HSE06 predicts that NaYS$_{2}$ (sodium yttrium sulfide) in R$\bar{3}$m, #166 has a theoretical smallest direct gap of 4.154 eV.